DFT results

compound, space group, method, result
HgCd2O3, R-3m, r²SCAN, density of states effective mass for electrons 0.20 m_0; CB effective density of states at 300 K 2.2e+18 cm^-3; energy offset of the second conduction band from the first 3.34 eV; effective hole mass 1.1 m_0; effective hole mass for density of states calculations 5.7 m_0; N_v at 300 K 3.4e+20 cm^-3
KCu2InF8, I422, r²SCAN, density of states effective mass for electrons 37 m_0; CB effective density of states at 300 K 5.7e+21 cm^-3; ΔE to next CB (same spin) 0.00 eV; effective hole mass for density of states calculations 35 m_0; N_v at 300 K 5.2e+21 cm^-3; energy separation to the next valence band of the same spin 0.00 eV